Ta₄BC [No. 10] / DFT-r2SCAN / interband contribution to ε2 at 0.5 eV 18 / interband contribution to ε2 at 0.75 eV 28 / interband contribution to ε2 at 1 eV 27 / interband contribution to ε2 at 1.25 eV 26 / interband contribution to ε2 at 1.5 eV 22 / interband contribution to ε2 at 2 eV 20
LiSrPdF₆ [No. 5] / r2SCAN shifted to the HSE06 gap / n (λ = 589 nm, E at 23° to c) 1.58 / real part of the refractive index for E ∥ b at 589 nm 1.60 / index of refraction at 24° to the a-axis for a wavelength of 589 nm 1.64
Th₂Cd₃Pb₃ [No. 47] / DFT-r2SCAN / plasma energy 5.00 eV / vF,rms 6.94 ×10⁵ m/s / ρλ 14.8 ×10⁻¹⁶ Ω m² / ħω_p,min 4.83 eV / ħω_p (max) 5.22 eV / resistivity × MFP along the best axis 13.8 ×10⁻¹⁶ Ω m²
SrBON [No. 14] / DFT-r2SCAN / electron density-of-states effective mass 0.66 m_e / NC (300 K) 1.3e+19 cm^-3 / energy separation between the two lowest conduction bands 0.51 eV / hole effective mass mp* 8.1 m_e / density-of-states mass md* for holes 9.0 m_e / Nv at 300 K 6.7e+20 cm^-3
Ta2Nb6V [P-1] / DFT-r2SCAN / density of states at the Fermi level with spin-orbit coupling 1.27 per eV per atom / atomization energy per atom with SOC 6.40 eV/atom
ScAgGa [No. 12] / DFT-r2SCAN / principal component of the electric field gradient at the gallium site 6.62 ×10²¹ V/m² / electric field gradient asymmetry η at the gallium nucleus 0.37 / magnitude of CQ(Ga) 27.4 MHz / max. NQR freq. (Ga) 14.0 MHz
MnFe₃Rh₁₂ [No. 123] / DFT-r2SCAN / formation enthalpy -0.1 eV/atom
double perovskite Ca₃WO₆ / DFT-r2SCAN / n(W 5d) per atom summed over filled states 3.0 / occupied W 5d band center relative to the valence band maximum -3.89 eV / n(O 2p) per atom summed over filled states 5.1 / occupied O 2p band center relative to the valence band maximum -1.77 eV
Cu₂PuS₃ [No. 11] / r2SCAN+rVV10 / formation enthalpy -1.0 eV/atom
Mg₄PdPtSi₂ [No. 187] / DFT-r2SCAN / real part of the dielectric constant at a wavelength of 633 nm 7.0 / imaginary dielectric function ε2(633 nm) 20
Mg₈NiIn₂ [No. 71] / DFT-r2SCAN / bandwidth of hyperbolic dispersion 0.00 eV / ⟨ε2^inter⟩ (800–2500 nm) 36
TlOsH₂Br₈ [No. 12] / r2SCAN+rVV10 / energy above the convex hull 19 meV atom⁻¹ / cohesive energy per atom 2.65 eV/atom / density ρ 5.14 g/cm^3 / energy of formation including the spin-orbit interaction -0.344 eV/atom
TiW₃P₄ [No. 6] / DFT-r2SCAN / mean atoms-in-molecules (AIM) charge on Ti 1.45 e / mean atoms-in-molecules (AIM) charge on W 0.89 e / mean atoms-in-molecules (AIM) charge on P -1.03 e
K₂AcUSe₄ [No. 10] / r2SCAN+rVV10 / volume per atom 32 Å3/atom
La₃Ir₂Zn [No. 62] / DFT-r2SCAN / principal component of the electric field gradient at the zinc site 7.97 ×10²¹ V/m² / electric field gradient asymmetry η at the zinc nucleus 0.29 / magnitude of CQ(Zn) 23.5 MHz / max. NQR freq. (Zn) 6.93 MHz
Li5NCl2 [R-3m] / DFT-r2SCAN / electron density-of-states effective mass 1.0 m_e / NC (300 K) 2.6e+19 cm^-3 / energy separation between the two lowest conduction bands 1.82 eV / hole effective mass mp* 1.5 m_e / density-of-states mass md* for holes 4.2 m_e / Nv at 300 K 2.2e+20 cm^-3
La2CoGa6 [Fm-3m] / DFT-r2SCAN / volume per atom 19 Å3/atom
PtCu4Ga [P-3m1] / DFT-r2SCAN / n(Pt 5d) per atom summed over filled states 9.2 / DOS-weighted average of E − EF over occupied Pt 5d states -3.67 eV / n(Cu 3d) per atom summed over filled states 9.8 / DOS-weighted average of E − EF over occupied Cu 3d states -3.07 eV / n(Ga 4s) per atom summed over filled states 1.3 / DOS-weighted average of E − EF over occupied Ga 4s states -7.62 eV
La₂Ni₅Si₃ [No. 72] / DFT-r2SCAN / bare Drude plasma energy 2.67 eV / lowest unscreened intraband plasma energy over electric-field directions 2.10 eV / energy of the lowest plasmon mode 14.82 eV / Q_LSP (−ε′/ε″) at 633 nm 0.29 / solar absorptance at zero transmittance 40 % / luminous transmittance of a 10 nm thick film 33 %
Sr₂Au₂Bi [No. 127] / r2SCAN+rVV10 / density of states at the Fermi level 0.42 per eV per atom
Ba₂YRhO₆ [No. 225] / DFT-r2SCAN / C11 287 GPa / C12 77.1 GPa / C44 63.3 GPa
LuCuB₅O₁₀ [No. 72] / DFT-r2SCAN / b-axis electron effective mass 25 m_e / electron effective mass along c 36 m_e
C₁₀H₁₂F₆FeN₄O₆S₂ [No. 2] / r2SCAN+rVV10 / average Bader volume of F 15.1 Å3
BaNiSb₂ [No. 63] / r2SCAN+rVV10 / n(Sb 5p) per atom summed over filled states 3.9 / DOS-weighted average of E − EF over occupied Sb 5p states -3.01 eV
Ti2SiAs3 [P-4m2] / DFT-r2SCAN / principal component of the electric field gradient at the titanium site 1.42 ×10²¹ V/m² / electric field gradient asymmetry η at the titanium nucleus 0.13 / magnitude of CQ(Ti) 8.49 MHz / max. NQR freq. (Ti) 1.82 MHz / principal component of the electric field gradient at the silicon site -6.59 ×10²¹ V/m² / electric field gradient asymmetry η at the silicon nucleus 0.00
ScTiNi [No. 62] / DFT-r2SCAN / magnitude of CQ(Ti) 15.0 MHz / max. NQR freq. (Ti) 3.19 MHz / principal component of the electric field gradient at the nickel site 5.73 ×10²¹ V/m² / electric field gradient asymmetry η at the nickel nucleus 0.15 / magnitude of CQ(Ni) 22.5 MHz / max. NQR freq. (Ni) 11.3 MHz
Au₄GeP₁₀ [No. 160] / DFT-r2SCAN / mean atoms-in-molecules (AIM) charge on Au -0.17 e / mean atoms-in-molecules (AIM) charge on Ge 0.64 e / mean atoms-in-molecules (AIM) charge on P 0.00 e
Bi₂TeO₆ [No. 64] / DFT-r2SCAN / n(Bi 6s) per atom summed over filled states 1.8 / occupied Bi 6s band center relative to the valence band maximum -7.88 eV / n(Bi 6p) per atom summed over filled states 1.3 / occupied Bi 6p band center relative to the valence band maximum -3.42 eV / n(Te 5s) per atom summed over filled states 0.7 / occupied Te 5s band center relative to the valence band maximum -9.91 eV
Ca₂NiSn₈ [No. 123] / DFT-r2SCAN / volume per atom 25 Å3/atom
Fe₂Pd₈Ge [No. 12] / DFT-r2SCAN / Fe 3d PDOS at EF (states/eV/Fe atom) 0.79 / Pd 4d PDOS at EF (states/eV/Pd atom) 0.28 / Ge 4s PDOS at EF (states/eV/Ge atom) 0.078 / Ge 4p PDOS at EF (states/eV/Ge atom) 0.38
YGa₃ [No. 194] / DFT-r2SCAN / interband contribution to ε2 at 3 eV 17 / interband contribution to ε2 at 5 eV 8.9
double perovskite Ba₂NiWO₆ / r2SCAN+U shifted to the HSE06 gap / E_onset (direct absorption, α = 10/μm) 4.96 eV / linear absorption coefficient (direct transitions, 589 nm) 0.00 per μm / ideal solar cell efficiency η (thickness L = 0.5 μm, direct absorption) 0.0 %